| Compound | Space group | Method | Remark | E_f [eV atom⁻¹] |
|---|---|---|---|---|
| TlLaSSe | R3m, No. 160 | r2SCAN+SOC | doubtful: it includes the strain energy of another functional's geometry | -1.68 |
| Zr₅HfP₂As₂ | Cm, No. 8 | PET-OMat-S (machine-learned potential) | - | -0.96 |
| Ag₄Au₅Ge | P4/mmm, No. 123 | r2SCAN | - | 0.00 |
| Y3Pt2PdIn2Sn | Amm2 | optB88-vdW | doubtful: it includes the strain energy of another functional's geometry | -1.02 |
| Ba6PtS5 | C2/m | r2SCAN | - | -2.16 |
| Mg3RuPd2In2Ge | Amm2 | PET-OMat-S (machine-learned potential) | - | -0.40 |
| CdAg₂SiSe₂Te₂ | Fmm2, No. 42 | SevenNet-0 (machine-learned potential) | - | -0.28 |
| Pt₄YGe | Pmma, No. 51 | PBEsol | - | -0.76 |
| Ge₅Te₆ | C2/m, No. 12 | r2SCAN | - | 0.01 |
| MgIr2In | Fm-3m | r2SCAN | - | -0.32 |
| PtHfSe₂Te₂ | Cm, No. 8 | r2SCAN+D3(BJ) | - | -0.80 |
| Rh₃BSn | P4/mbm, No. 127 | SevenNet-0 (machine-learned potential) | - | -0.48 |
| Ca₂NCl | P6₃/mmc, No. 194 | PBEsol | - | -1.67 |
| Sn₂Ge₈SeS₅Te₄ | Amm2, No. 38 | PBEsol | - | -0.19 |
| SnCd₃K₂P₄ | Cm, No. 8 | PET-MAD-S 1.6+D3(BJ) (machine-learned potential) | - | -0.39 |
| NiBaO₂ | P3₁21, No. 152 | PBEsol | - | -1.67 |
| Sn₇TiO₁₆ | C2, No. 5 | SevenNet-0 (machine-learned potential) | - | -1.84 |
| SnGeO4 | Pmmm | HSE06 | - | -1.60 |
| CaPtZnAl2 | I4mm | LDA | doubtful: it includes the strain energy of another functional's geometry | -0.65 |
| In₉AgNi₅ | P31m, No. 157 | AM05 | doubtful: it includes the strain energy of another functional's geometry | -0.16 |
| RuBa₃O₅ | Immm, No. 71 | OFR2 | doubtful: it includes the strain energy of another functional's geometry | -2.29 |
| Bi₂Ni₂Sr₃BaO₁₂ | P-4m2, No. 115 | PBEsol | - | -1.76 |
| Ni₂Ir₈V | C2/m, No. 12 | PBEsol | - | -0.15 |
| Na5BrI4 | I4/mmm | PET-MAD-S 1.6 (machine-learned potential) | - | -1.66 |
| MnV₂Ti₂ | I4/mmm, No. 139 | LDA | doubtful: it includes the strain energy of another functional's geometry | -0.07 |
| Pd₈Ti | I4/mmm, No. 139 | r2SCAN | - | -0.37 |
| BiTi₄N₂S | P-6m2, No. 187 | WC | doubtful: it includes the strain energy of another functional's geometry | -1.52 |
| CdZn3S2Te2 | P3m1 | r2SCAN | - | -0.69 |
| Al₄Cu₂Co | R-3m, No. 166 | SevenNet-0 (machine-learned potential) | - | -0.19 |
| Cr₅Ta | Cmmm, No. 65 | r2SCAN | - | 0.27 |
| Al₈Ni₄CoMn₃ | I4/mmm, No. 139 | r2SCAN | doubtful | -0.50 |
| FeRuLaSi₂ | I-4m2, No. 119 | vdW-DF-cx | doubtful: it includes the strain energy of another functional's geometry | -0.74 |